Simulation summary

With r2SCAN+rVV10, we obtain for Ge2 P4 Sr3 (P2_1/c) (temperature: 600 K) a lattice thermal conductivity within one 100 nm grain (a) of 1.6 W/(m K), a lattice thermal conductivity within one 100 nm grain (b) of 1.5 W/(m K) and a lattice thermal conductivity within one 100 nm grain (c) of 1.9 W/(m K).

With DFT-r2SCAN, we obtain for half-Heusler TiCoAs (F-43m) a highest phonon frequency of 361 cm-1, a highest longitudinal phonon frequency at gamma of 361 cm-1, a mean phonon frequency of 235 cm-1, a Debye temperature of the mean phonon frequency of 451 K, a widest phonon gap of 13 cm-1 and a zero point energy of 43.7 meV/atom.

Calculations on Mo1 Se1 Te3 W1 (P3m1) (temperature: 600 K) with r2SCAN+rVV10 yield a median speed (heat carriers along the best direction) of 2.0 km/s and a median lifetime (heat carriers along the best direction) of 22 ps.

Calculations on β-NaFeO2-type magnesium tin nitride with DFT-r2SCAN (remark: signs depend on the cell's orientation) yield an ions' part of the Pockels coefficient (r33) of 1.84 pm/V, an ions' part of the Pockels coefficient (r23) of -0.86 pm/V, an ions' part of the Pockels coefficient (r42) of -0.59 pm/V, an ions' part of the Pockels coefficient (r13) of -0.79 pm/V and an ions' part of the Pockels coefficient (r51) of -0.62 pm/V.